First-principles data

formula & system & method & remark & ⁶⁷Zn NMR quadrupolar coupling parameter C_Q [MHz] \\
\hline
amorphous InGaZnO$_4$ & Zn atom (bonded to 4 O at 1.92 to 2.02 Å), defect-free, quenched sample 7 & HSE06 on r2SCAN geometries & such values missed their lab check; a learned potential made the glass; the sign means little, as η is near 1 & -26.8 \\